Calculated properties

compound & space group & system & theory & result & lab value \\
\hline
Ru: the Ru(0001) surface with 1 C and 3 O added, structure 2096e6 & - & - & PBEsol & relative energy (starting structure = 0) -0.53 eV & - \\
Nb4WTe2S2 & C2/m & - & r2SCAN+rVV10 & cell volume per atom 19 Å³/atom & - \\
cation-first junction between AlAs and underlying GaIn3As4 held at +0% strain & - & - & DFT (PBEsol) & absolute strain in the barrier layer 5.38 % & - \\
La3Cu4Ge4 & No. 71 & (121) slab & DFT (r2SCAN) & r2SCAN energy change on adsorption of NH3 without dissociation -0.89 eV & - \\
Cu3In on Rh(111) at 190 °C and 10000 Pa & - & - & PBE & minimum exchange energy with the second layer 0.26 eV; ΔE‡(O + H) 0.96 eV; base-10 logarithm of the cleaning time in seconds -0.03 & - \\
SrPdAs & No. 194 & - & DFT (r2SCAN) & calculated band gap Eg 0.0 eV & - \\
molybdenum trioxide-II & - & (001) slab & band alignment in G0W0 (on r2SCAN's bands) & G₀W₀ ionisation potential (IP) 9.55 eV; E_vac − E_CBM (G0W0, most stable face) 5.93 eV & MoO3 (Pnma): ionisation energy 9.5 eV, electron affinity 6.4 eV \\
OsPtSi & No. 62 & - & DFT (r2SCAN) & E_form -0.3 eV per atom & - \\